Calculated properties

crystal; space group; case; functional; remark; result
gaseous Si(NMe2)(OH); -; name: (dimethylamido)(hydroxo)silicon; G0W0@ωB97X-D3(BJ)//ωB97X-D3(BJ); -; "binding energy of occupied level 7 (counted from the highest, with levels of like energy grouped) 14.3 eV; binding energy of occupied level 8 (counted from the highest, with levels of like energy grouped) 15.4 eV; binding energy of occupied level 9 (counted from the highest, with levels of like energy grouped) 15.8 eV; binding energy of occupied level 10 (counted from the highest, with levels of like energy grouped) 16.3 eV; binding energy of occupied level 11 (counted from the highest, with levels of like energy grouped) 18.2 eV"
GaAs; -; Ga-site Rh, charge +2, atom: As with 1 Rh at 2.37 Å and 3 Ga at 2.52 Å, 2.4 Å from the defect; DFT-r2SCAN; -; "Bader charge of As (ground state) -0.38 e; change in the Bader charge of As (from the perfect crystal) 0.29 e"
In₂O₃(111) (bixbyite, hydroxylated, bridging OH: 3.4 nm⁻²); -; "O atom (in C5HF6O2; bonded to C, and to In of the surface; accepting an H bond from O; one of 2 alike) of reacted hexafluoroacetylacetone (enol) (split into C5HF6O2 (on In) and H (on O)), surface coverage 0.56 nm⁻²"; r²SCAN on r²SCAN+rVV10 geometries; other products may be lower; "Bader charge of O (ground state) -1.22 e; Bader charge of O (with the core hole, counting its charge) -0.74 e; adsorbate's gain of Bader electrons with the core hole (which overstates the charge transfer) 0.26; range of the initial-state O 1s shifts over the like atoms (highest less lowest) 0.20 eV"
reaction CH₂CH(O)CCH* + O* → CHCCH(CH)O* + OH* on the Ir(100) surface; -; -; harmonic transition-state theory on r²SCAN+rVV10//rev-vdW-DF2; the same calculation in rev-vdW-DF2 missed its lab check on barriers; "log10 of the forward rate constant in s⁻¹ (200 °C, per site at unit coverages) 3.2; log10 of the forward rate constant in s⁻¹ (300 °C, per site at unit coverages) 4.9; log10 of the forward rate constant in s⁻¹ (400 °C, per site at unit coverages) 6.2; log10 of the backward rate constant in s⁻¹ (300 °C, per site at unit coverages) 2.4"
hydroxylated α-cristobalite SiO₂(101) (single silanols, 4.9 OH/nm²); -; band of the Si-O stretch of OH bonded to Hf and Si (one mode per cell) at the reacting site after the step Ta-O-H* + HfCl4 → Ta-O-HfCl3* + HCl (earlier: TaCl5 binds at O-H and loses Cl as HCl, then H2O replaces the grafted group's Cl with OH, releasing HCl (four times)), in-plane cell area of 1.6 nm²; DFT-PBEsol; "such values missed their lab check in r2SCAN+rVV10; the product may have lower forms"; harmonic wavenumber 857 cm-1
Bi₃SbTe₆; R3̄m, No. 166; Te-site O, chemically ordered alloy, 6c lattice site, 3-fold coordinated by Bi at an average of 3.07 Å, atoms exchanged with the pure elemental phases; rev-vdW-DF2 with HSE06 band edges; "a lower state may be missing; not checked against measurements"; "formation energy with Fermi level in mid gap -0.73 eV; most stable charge with Fermi level in mid gap 0.00 e"
P21/c monoclinic Hf₀.₅Zr₀.₅O₂ in which S occupies 1.56% of the anion sites; -; fully relaxed Hf₁₆Zr₁₆O₆₃S supercell, one special quasi-random structure; DFT-r2SCAN; -; "mean static permittivity (at fixed strain) 19.7; lowest principal static permittivity (at fixed strain) 16.2; middle principal static permittivity (at fixed strain) 20.5; highest principal static permittivity (at fixed strain) 22.4"
Be-doped cubic BN (F-43m) with 6.25% of the B sites substituted (5.3×10²¹ cm⁻³); -; periodic arrangement of neutral dopant atoms, cell size and shape as in the undoped r2SCAN bulk; DFT-r2SCAN; not checked against measurements; "mean linear lattice strain if the cell were freed 0.450 %; linear lattice strain per dopant density 0.85 Å³; calculated change in the band gap from the dopants' lattice strain alone -0.018 eV"
Si(110), with one H on each top Si atom; -; "etch step (*Si)(*SiH)SiF2 + F2(g) → (*Si)SiF3 + *SiHF (F2 breaking the Si-Si chain bond; once the site has reacted with 1 HF), 1.25 nm² cell"; HSE06-D3(BJ)//r²SCAN+rVV10 with a ωB97M-V cluster correction; "not checked against measurements; the molecule's second half may instead land elsewhere or escape"; reaction energy (from the separated reactants to the product) -7.67 eV
hexagonal La2O3; P-3m1; F on O's site next to Ge on La's site, charge -1, spin 1/2, on the O site with 4 La at a mean 2.39 Å, about C1 symmetry, nucleus: La with 7 O at 2.34 to 3.10 Å, 3.72 Å from the atom with the most spin; r²SCAN on HSE06 geometries; "this charge is never the stable one; the isotropic part lacks core polarization"; "isotropic ¹³⁹La hyperfine coupling a 10.3 MHz; axial ¹³⁹La hyperfine coupling b (A∥ = a + 2b) 3.52 MHz"
In-Ga-Zn oxide (amorphous, 5:1:3 metal atomic ratio); -; O atom (neighbours Ga at 1.80 Å (which has 4 O), In at 2.18 Å (6 O), In at 2.19 Å (6 O)), defect-free quenched configuration #6; HSE06 ΔSCF on r²SCAN geometries; "not checked against measurements; a learned potential made the glass"; core-level O 1s binding-energy shift (relative to its element's mean in the defect-free film) 0.26 eV
interstitial N at the Σ5 (210)[001] symmetric tilt grain boundary in fcc Cu; -; boundary area 0.14 nm² per nitrogen atom, laterally clamped tension normal to the boundary at 0 K, bicrystal with 30 sites, least width 3.6 Å, boundary spacing 12 Å, clean bicrystal length as gauge length, tension counted positive; DFT-r2SCAN; a rearranged structure's, as it has already given way in part; "normal stress (at 12% strain) 7.4 GPa; normal stress (at 15% strain) 10.8 GPa; normal stress (at 18% strain) 13.5 GPa; normal stress (at 21% strain) 15.6 GPa; normal stress (at 24% strain) 16.9 GPa; normal stress (at 24.75% strain) 17.1 GPa"
chd adsorbed on Si/Ti-terminated Ti5Si3(0001); -; chd: 1,3-cyclohexadiene; rev-vdW-DF2; "this method missed its lab check on binding energies; the program warned about an electronic state"; "harmonic free energy of adsorption at 10 Pa (200 °C) -1.15 eV; harmonic free energy of adsorption at 10 Pa (300 °C) -0.85 eV; harmonic free energy of adsorption at 10 Pa (400 °C) -0.56 eV"
aqueous species WO₃(C₂H₄O₂)(H₂O)²⁻; -; "distorted octahedral, singlet, ligand bound by 2 alcohol O; ligand, in any protonation state: ethylene glycol"; B3LYP-D4/C-PCM with no outer waters; -; highest harmonic wavenumber 3840 cm-1
single H₂O (molecular or dissociated into 2 OH) in a-GaZnO (Ga:Zn = 5:1); -; at a site beside a void where it rests at charge 0 as a whole molecule, with O bonded to Ga at 2.05 Å; DFT-r2SCAN; "a learned potential made the glass; not checked against measurements, and a related check on crystals missed; one site in one model; includes a lasting rearrangement of the glass"; energy as two hydroxyls less that as the whole molecule 0.35 eV
monoclinic ZrO₂; -; O-site Cl paired with Zr-site Mg, charge 0, spin 1/2, on the O site with 3 Zr at a mean 2.09 Å, about C1 symmetry, nucleus: Zr with 6 O at 2.05 to 2.25 Å and 1 Cl at 2.67 Å, 5.1 Å from the atom with the most spin; DD-PBE0 on HSE06 geometries; "this charge is never the stable one; the isotropic part is numerically unsure by about 3 MHz; the isotropic part lacks core polarization"; isotropic ⁹¹Zr hyperfine coupling a -2.55 MHz